When Cs2OsO5 (cesium osmium oxide) in Fmm2 is calculated with r2SCAN+rVV10, the electron density of states mass is 4.4 m_e, the effective density of conduction states at 300 K is 2.3e+20 per cm³, the distance to the next conduction band is 0.03 eV, the hole mass is 12 m_e, the hole density of states mass is 8.0 m_e and the effective density of valence states at 300 K is 5.7e+20 per cm³.
We ran r2SCAN+rVV10 on C9H7NaO7 in P-1 and found that its elastic constant (C44) is 5.3 GPa, its elastic constant (C55) is 29.3 GPa, its elastic constant (C66) is 7.8 GPa, its elastic constant (C14) is 0.6 GPa, its elastic constant (C15) is -2.7 GPa and its elastic constant (C16) is -6.0 GPa.
When AlNSCl3 in P21/c is calculated with r2SCAN with spin–orbit coupling, the valence spin splitting is 0.00 meV, the valence spin splitting coefficient α is 0.00 eV Å, the conduction spin splitting is 0.00 meV and the conduction spin splitting coefficient α is 0.00 eV Å.
When Ca2PdZn intermetallic in P4/mmm is calculated with r²SCAN, the electrons per atom (filled shells, Pd 4d) is 9.7, the band centre from the Fermi level (filled shells, Pd 4d) is -2.71 eV, the electrons per atom (filled shells, Zn 3d) is 10 and the band centre from the Fermi level (filled shells, Zn 3d) is -7.41 eV.
We ran r2SCAN+rVV10 on La5Se6 (lanthanum selenide) in C2/m and found that its energy of formation is -2.3 eV/atom.
We ran r²SCAN on TiTa2NbB4 (titanium tantalum niobium boride) in Pmm2 and found that its volume is 11 Å³/atom.
We ran r²SCAN on Ca2Ag4Al5 intermetallic in Fmmm and found that its colour CIELAB (L*) is 81, its colour CIELAB (a*) is 1, its colour CIELAB (b*) is 0.00 and its colour CIELAB (C*) is 1.
We ran r2SCAN+U+rVV10 shifted to the HSE06 gap on MnCsI2Cl in P4/mmm and found that its refractive index at long wavelengths is 1.99, its electronic permittivity is 3.95, its refractive index at 589 nm is 2.06, its birefringence at long wavelengths is 0.102, its birefringence at 589 nm is 0.131 and its Abbe number is 19.
When K3CaMg2F9 in P-3m1 is calculated with HSE, the computed band gap is 9.2 eV.
When C15H13ClO4 in P-1 is calculated with r2SCAN+rVV10, the nearest neighbours (C–H) is 1.08 Å, the nearest neighbours (C–O) is 1.21 Å, the nearest neighbours (C–C) is 1.38 Å and the nearest neighbours (C–Cl) is 1.74 Å.
We ran r²SCAN on Y2NiZn intermetallic in Amm2 and found that its interband ε2 (3 eV) is 7.8 and its interband ε2 (5 eV) is 4.1.
When Nb2Cr3B4 (niobium chromium boride) in P21/c is calculated with r²SCAN, the bulk modulus is 294 GPa.
When TiCr3La3BaO12 in Pmmm is calculated with r2SCAN+U, the electrons per atom (filled shells, Ba 5p) is 5.9, the band centre from the valence band top (filled shells, Ba 5p) is -11.39 eV, the electrons per atom (filled shells, La 5d) is 1.1, the band centre from the valence band top (filled shells, La 5d) is -3.70 eV, the electrons per atom (filled shells, La 4f) is 0.2 and the band centre from the valence band top (filled shells, La 4f) is -2.63 eV.
We ran r²SCAN on YPd12B4 (yttrium palladium boride) in Im-3 and found that its unscreened plasma energy of free electrons is 3.01 eV, its plasmonic quality −ε1/ε2 at 633 nm is 0.23, its sunlight absorbed by an opaque piece is 45 %, its daylight through a 10 nm film is 30 % and its mean interband ε2 from 800 to 2500 nm is 37.
We ran HSE on TlHg2UBr6 in Fm-3m and found that its sizes of the largest moments within atomic spheres (U) is 1.18 μB.
We ran r2SCAN+rVV10 on SrGaAs (strontium gallium arsenide) in Pnma and found that its interband ε2 (3 eV) is 16 and its interband ε2 (5 eV) is 8.3.
We ran r2SCAN+U on Co3O5F in P2/m and found that its resistivity times mean free path along worst axis is 68.5 ×10⁻¹⁶ Ω m² and its spin polarisation of current is -100 %.
We ran r²SCAN on Ta3Ru intermetallic in Pm-3n and found that its volume is 17 Å³/atom.
We ran r²SCAN on Lu2Nb2O7 (lutetium niobium oxide) in Fd-3m and found that its electrons per atom (filled shells, O 2p) is 4.9 and its band centre from the Fermi level (filled shells, O 2p) is -5.76 eV.
When RbGeCl5 in Imm2 is calculated with r2SCAN+rVV10, the energy of formation is -1.4 eV/atom.
When Y2Ni3CuP4 (yttrium nickel copper phosphide) in P-4m2 is calculated with r²SCAN, the plasma frequency is 3.56 eV, the rms Fermi velocity is 4.88 ×10⁵ m/s, the resistivity times mean free path is 20.2 ×10⁻¹⁶ Ω m², the lowest plasma frequency is 2.96 eV, the highest plasma frequency is 3.83 eV and the resistivity times mean free path along best axis is 17.5 ×10⁻¹⁶ Ω m².
We ran r²SCAN on Ag2RhF6 (silver rhodium fluoride) in P21/c and found that its net moment is 0.1 μB/atom.
When La2ZnSe4 (lanthanum zinc selenide) in Fd-3m is calculated with r2SCAN with spin–orbit coupling, the valence split off energy is 0.35 eV, the valence spin splitting is 0.00 meV, the valence spin splitting coefficient α is 0.00 eV Å, the conduction spin splitting is 0.00 meV and the conduction spin splitting coefficient α is 0.00 eV Å.
We ran r2SCAN+rVV10 on NaAg2SbCl6 in R3 and found that its hole mass (in the ab plane) is 4.8 m_e and its hole mass (along c) is 3.1 m_e.
We ran r2SCAN+rVV10 on RbCdRuBr6 in C2 and found that its nearest neighbours (Ru–Br) is 2.50 Å, its nearest neighbours (Cd–Br) is 2.73 Å and its nearest neighbours (Rb–Br) is 3.27 Å.
When BiNbF10 (bismuth niobium fluoride) in P-1 is calculated with HSE, the computed least direct gap is 4.94 eV, the computed band gap with spin-orbit coupling is 4.99 eV and the computed least direct gap with spin-orbit coupling is 4.99 eV.
We ran r²SCAN on MnCo5Al6 intermetallic in Cmmm and found that its site moments (Mn) is 3.14 μB.
We ran r2SCAN+U+rVV10 on RbK2CrCl6 in P21/c and found that its electrons per atom (filled shells, Cl 3p) is 5.6 and its band centre from the valence band top (filled shells, Cl 3p) is -1.29 eV.
We ran r2SCAN+rVV10 on Cs3HClF in P21/m and found that its volume is 33 Å³/atom.
We ran r²SCAN on Ti4O (titanium oxide) in Pmmm and found that its mean interband ε2 from 800 to 2500 nm is 34.
We ran r²SCAN on RbBe2(BO3)F2 in R32 and found that its distance to the next valence band is 0.00 eV.
When Mg14NiMnO16 (magnesium nickel manganese oxide) in Pmmm is calculated with r2SCAN+U, the electron mass (along c) is 48 m_e.